DFT results

orthorhombic AsPO4 (No. 63) by HSE06 -> calculated electronic band gap 5.1 eV
MgZn2S2Se (I-4m2), +1.5% shear strain between [110] and [001] by GGA-PBEsol (remark: without LO-TO splitting) -> highest optical phonon frequency at Γ 363 cm-1
tetragonal CaLaS2F (No. 129) by HISS+SOC -> electron effective mass m* 0.43 m0
BaZnOTe (P63mc) by PET-OMAD-S (machine-learned potential) -> bulk modulus B 45 GPa
rhombohedral LaCo2Si (No. 166) by rVV10 -> near-Fermi-level density of states (DOS, window half-width ≈ 0.2 eV) 0.962 states/eV per atom, ⟨vF⟩ 2.298 10⁵ m/s
trigonal BaHfSb2O8 (No. 164) by r2SCAN+D3(BJ)-ATM -> calculated electronic band gap 3.2 eV
monoclinic K2NaLiZn2O4 (No. 8) by GGA-PBEsol -> electron effective mass m* 0.33 m0
orthorhombic Ta3Pd (No. 65) by GGA-PBEsol (remark: without LO-TO splitting) -> highest optical phonon frequency at Γ 185 cm-1